First-principles data

When the reaction O-[C6H11]* + HfCp(NMe2)3 → O-Hf(C5H5)(NMe2)2* + [C6H11]NMe2 (HfCp(NMe2)3 = (cyclopentadienyl)tris(dimethylamido)hafnium) at a full inhibitor layer of 3-hexyne (bound by hexyne + H* → C6H11*; 2.5 per nm²), less one molecule per cell, on amorphous HfO2 with 6.7 OH per nm² (1.19 nm² cell, gas at 10 Pa) is calculated with transition-state theory on HSE06-D3(BJ)//r2SCAN+rVV10 (remark: not checked against measurements; an unconfirmed saddle; one patch of a glass that a learned potential made; with estimated vibrations), the log10 of the rate constant of the reaction from the adsorbed state in s⁻¹ (250 °C) is -6.5.
When the reaction Ru(tmm)(CO)3 → Ru(tmm)(CO)2* + CO (Ru(tmm)(CO)3 = tricarbonyl(trimethylenemethane)ruthenium) at a full inhibitor layer of aniline (bound by aniline + OH* → C6H6N* + H2O; 2.7 per nm²) on a-TiO₂ with an OH site density of 4.1 sites/nm² (at a gas pressure of 10 Pa, in a 1.46 nm² simulation cell) is calculated with transition-state theory on optB88-vdW//r2SCAN+rVV10 (remark: not checked against measurements; from a constrained structure, not a true saddle; one patch of a glass that a learned potential made; with estimated vibrations), the log10 of the rate constant of the reaction from the adsorbed state in s⁻¹ (250 °C) is -2.6.
We ran transition-state theory on HSE06-D3(BJ)//r2SCAN+rVV10 on the reaction O-H* + MoO2Br2 → O-MoOBr2(OH)* on amorphous Al2O3 with 7.2 OH per nm² (1.11 nm² cell, gas at 10 Pa) (remark: r2SCAN+rVV10 missed its lab check on sticking probabilities; includes a surface proton's move; one patch of a glass that a learned potential made; the slab has a lower form; with estimated vibrations) and found that its log10 of the rate constant of the reaction from the adsorbed state in s⁻¹ (250 °C) is 3.0.
When the reaction Mo(NtBu)2(NMe2)2 → Mo(NtBu)(NMe2)2* + NtBu* (Mo(NtBu)2(NMe2)2 = bis(tert-butylimido)bis(dimethylamido)molybdenum) at a full inhibitor layer of trimethoxy(propyl)silane (bound by Si(nPr)(OMe)3 → SiC5H13O2* + CH2O* + ½ H2; 2.0 per nm²) on bare Mo(110) slab (at a gas pressure of 10 Pa, in a 1.54 nm² simulation cell) is calculated with transition-state theory on optB88-vdW//r2SCAN+rVV10 (remark: not checked against measurements; from a constrained structure, not a true saddle; its electronic state is in doubt; with estimated vibrations), the log10 of the rate constant of the reaction from the adsorbed state in s⁻¹ (250 °C) is -55.8.
When the reaction Si-H* + HfCpCl3 → Si-HfCl3* + CpH (HfCpCl3 = trichloro(cyclopentadienyl)hafnium) on Si(100)-(2×1), with one H on each dimer atom (1.18 nm² cell, gas at 10 Pa) is calculated with transition-state theory on rev-vdW-DF2//r2SCAN+rVV10 (remark: this method missed its lab check on sticking probabilities; the saddle may be that of another motion; with estimated vibrations), the log10 of the rate constant of the reaction from the adsorbed state in s⁻¹ (250 °C) is -6.5.
We ran transition-state theory on optB88-vdW//r2SCAN+rVV10 on the reaction MoO2Br2 → MoO2Br2* (in which the surface's Si-N bond parts) on amorphous Si3N4 with 4.3 NH2 and 4.3 NH per nm² (1.16 nm² cell, gas at 10 Pa) (remark: r2SCAN+rVV10 missed its lab check on sticking probabilities; its edge-sharing tetrahedra may be unusually reactive; one patch of a glass that a learned potential made; the slab has a lower form; with estimated vibrations) and found that its log10 of the rate constant of the reaction from the adsorbed state in s⁻¹ (250 °C) is 2.4.
When the reaction O-H* + SiH3(NiPr2) → O-SiH2(NiPr2)* + H2 (SiH3(NiPr2) = (diisopropylamino)silane) on model SiOCH: methylated a-SiO₂, 2.8 Si-CH₃ nm⁻², 1.4 OH nm⁻² (at a gas pressure of 10 Pa, in a 1.45 nm² simulation cell) is calculated with transition-state theory on HSE06-D3(BJ)//r2SCAN+rVV10 (remark: r2SCAN+rVV10 missed its lab check on sticking probabilities; one patch of a glass that a learned potential made; the slab may have a lower form; with estimated vibrations), the log10 of the rate constant of the reaction from the adsorbed state in s⁻¹ (250 °C) is -2.7.
When the reaction AcOH → C2H3O2* + H* (AcOH = acetic acid) on AlN(0001), with NH2 on three in four of the top Al atoms and NH3 on the rest (1.00 nm² cell, gas at 10 Pa) is calculated with transition-state theory on HSE06-D3(BJ)//r2SCAN+rVV10 (remark: r2SCAN+rVV10 missed its lab check on sticking probabilities; the polar slab has an unscreened field), the log10 of the rate constant of the reaction from the adsorbed state in s⁻¹ (250 °C) is 12.4, the log10 of the reverse rate constant in s⁻¹ (250 °C) is 11.0 and the log10 of the forward rate per site in s⁻¹, ignoring the reverse reaction (250 °C) is 4.4.